DFT results

formula	space group	case	method	remark	result	measured
Co	P63/mmc	(2-1-10) surface, unreconstructed, terrace ending in a close pair of planes, vicinal to (10-10), lowest-energy edge termination in PBEsol, whose least coordinated atom is Co with 7 neighbours	DFT (PBEsol)	not checked against measurements	work function 4.50 eV	Co (hcp, P63/mmc): work function = 5 eV
amorphous InGaZnO4 with 6.9 OH per nm²	-	C atom (in C2H5Al; bonded to 2 H, C and Al) of the adsorbed product of the step O-H* + O-AlEt2* → (O)2AlEt* + C2H6 (earlier: AlEt3 monomer binds at O-H and loses Et as C2H6), coverage 0.86 per nm²	r2SCAN ΔSCF on r2SCAN+rVV10 geometries	not checked against measurements; one small patch, and a learned potential made the glass; the surface is metastable, as it has a lower form; the product may have lower forms	core-level C 1s binding-energy shift (relative to C bonded to 2 H, C and Al in gaseous AlEt3) -1.64 eV; initial-state part of the C 1s shift (relative to C bonded to 2 H, C and Al in gaseous AlEt3) -0.71 eV; final-state (screening) part of the C 1s shift (relative to C bonded to 2 H, C and Al in gaseous AlEt3) -0.93 eV	-
the reaction HCOOH* → CHOH* + O* on Mo(110) precovered with 1.8 CH2CHCHCH2 per nm²	-	1.12 nm² cell	harmonic transition-state theory on RPBE//rev-vdW-DF2	the layer has a lower arrangement that the search missed; the barrier may be too high, as the path starts above the reactants' lowest state	log10 of the forward rate constant in s⁻¹ (200 °C) 10.8; log10 of the forward rate constant in s⁻¹ (300 °C) 11.3; log10 of the forward rate constant in s⁻¹ (400 °C) 11.6; log10 of the backward rate constant in s⁻¹ (300 °C, per site at unit coverages) -1.7	-
4H-silicon carbide	P63mc	Mg–C defect pair (Mg_Si–C_i), on the quasi-cubic site of Si, net spin 0 μB at charge +2 and 1 μB at charge +1, in a metastable form at charge +1	hybrid DFT (HSE06)	the same atoms are lower as another defect	transition level above valence band (+2/+1) 1.00 eV; transition level below conduction band (+2/+1) 2.14 eV	-
W self-diffusion along the Σ11 (332)[1-10] symmetric tilt grain boundary in bcc W	-	-	DFT (PBEsol)	the same calculation in r2SCAN missed its lab check	activation energy including any defect formation (along [1-10]) 3.50 eV; activation energy including any defect formation (along [11-3]) 3.29 eV; activation energy in the easiest direction minus the bulk's -1.86 eV	-
porous methylated silica glass (SiCOH) containing two CH3 groups per three Si (modeled by Si27C18O45H54)	-	reaction Si-CH3 + H2S → Si-SH + CH4 of one molecule with one Si-CH3 bond, at one 1.84 Å bond picked for a low transition state, with the attacked Si bonded to 3 O and 1 C, and the leaving C to 3 H and 1 Si at angles of 111°, 111° and 111° to the bond, before the molecule comes	r2SCAN+rVV10	the glass is a bond-switching model	Bader charge of the attacked Si 3.16 e; Bader charge of the leaving C -0.73 e	-
zinc-blende GeSi	F-43m	O on Ge's site, ordered model, charge -1, 1 unpaired electron, O relaxed off the site, like an interstitial beside a vacancy, no free-carrier scattering, 1e20 defects/cm³	PBEsol (partly with r2SCAN force constants) + T-matrix and Boltzmann transport	the same calculation in r2SCAN missed its lab check on dopants that give free carriers; leaves out scattering by the defect's spin or reorientation; from a small supercell, whose images affect the defect strongly; the real, disordered material conducts heat much less well; rough, as an atom is too loosely held to be harmonic; the force constants are rough	lattice thermal conductivity at 300 K (free paths limited by boundaries to 20 nm) 5.91 W/(m K); lattice thermal conductivity at 300 K (free paths limited by boundaries to 100 nm) 9.77 W/(m K); lattice thermal conductivity at 300 K (free paths limited by boundaries to 1000 nm) 14.5 W/(m K)	-
amorphous In-Ga mixed oxide with a molar In-to-Ga ratio of 2:1	-	In atom (bonded to 6 O at 2.09 to 2.25 Å), defect-free, quenched sample 6	DFT (r2SCAN)	such values missed their lab check, which had only other elements; a learned potential made the glass	quadrupole coupling C_Q of ¹¹⁵In -208 MHz; field-gradient asymmetry η 0.63	-
amorphous In-Zn mixed oxide with a molar In-to-Zn ratio of 1:5	-	78 O atoms, defect-free, quenched sample 5	DFT (r2SCAN)	such values missed their lab check; a learned potential made the glass	mean size of the quadrupole coupling C_Q of ¹⁷O (over all) 2.36 MHz; mean size of the quadrupole coupling C_Q of ¹⁷O (over the 6 bonded to 3 metals) 3.50 MHz; mean size of the quadrupole coupling C_Q of ¹⁷O (over the 65 bonded to 4 metals) 2.34 MHz; mean size of the quadrupole coupling C_Q of ¹⁷O (over the 7 bonded to 5 metals) 1.62 MHz	-
amorphous indium gallium zinc oxide with an atomic ratio of In:Ga:Zn = 1:1:4	-	Zn atom (neighbours O at 1.92, 1.93, 1.97 and 1.99 Å; nearest metal Zn at 2.90 Å; 2.46 Å from the defect) at interstitial H (charge +1; as a hydroxyl; nearest metals Zn at 2.4 Å, Zn at 2.5 Å, Zn at 2.5 Å, Zn at 2.7 Å and In at 3.2 Å)	LAK on r2SCAN geometries	such values missed their lab check; a learned potential made the glass	quadrupole coupling C_Q of ⁶⁷Zn 15.3 MHz; field-gradient asymmetry η 0.79	-
ferroelectric lithium niobate	R3c	Fe replacing Nb	DFT (r2SCAN)	-	unpaired electrons (charge +4) 3; unpaired electrons (charge +3) 4; unpaired electrons (charge 0) 3; unpaired electrons (charge -2) 5; unpaired electrons (charge -3) 4; local moment on the Fe atom (charge +4, in its PAW sphere) 2.48 μB	-
ferroelectric o-phase (Pca21) Hf0.5Zr0.5O2 (001) layer between two grounded Mo (110) contacts	-	8 cation planes thick, ordered alloy, bcc Mo strained to fit the film, abrupt single-domain model, polarization counted from cubic fluorite, with 1/2 N added for each outermost cation at its top interface, at the bottom electrode	PBEsol on r2SCAN+rVV10 geometries	the same calculation in r2SCAN+rVV10 missed its lab check; includes any change in the interface's bonding	change in the electron barrier on polarization switching (pointing away from the electrode minus toward it) -0.04 eV	-